Simulation summary

Formula	Symmetry	Functional	Calculated band gap [eV]
Pb3MoO6	C2/c, #15	DD-RSH-CAM with spin-orbit coupling	3.60
Ca4RhIn	C2/c, #15	r2SCAN	0.00
ordered Ga0.5Al0.5Sb	I-42d, #122	HSE06	1.42
Ag4ZnIn	C2/m, #12	r2SCAN	0.00